{"formula": "YIr2P2", "case": "(100) film, about 8 Å thick (on the ordered crystal's own axes)", "xc": "PBEsol", "work function [eV]": 4.3}